Calculated properties

- delafossite AgInO<sub>2</sub>, (11-20) face, film 6.6 angstroms in thickness: optB88-vdW ionization energy 5.40 eV